Simulation summary

Q: What does HSE06 on r2SCAN geometries give for an O atom (bonded to 1 In, 1 Ga and 1 Zn; 3.90 Å from the defect) at interstitial H (charge +1; as a hydroxyl; nearest metals Zn at 2.5 Å, Ga at 2.5 Å, In at 2.6 Å, Zn at 2.6 Å and In at 2.9 Å) in glassy InGaZnO₄ (remark: such values missed their lab check; a learned potential made the glass; includes a lasting rearrangement of the glass; the sign means little, as η is near 1)?
A: The electric quadrupole coupling constant C_Q of the O-17 nucleus is 3.82 MHz.